First-principles data

Within PBE+D3(BJ), a neutral In-on-P antisite (site 2 of 2) in monoclinic In3Ga3P2Sb4 (space group No. 3) (24-atom simulation cell, with respect to the elemental phases) (remark: doubtful: it includes the strain energy of another functional's geometry) is found to have an E_form of 0.98 eV.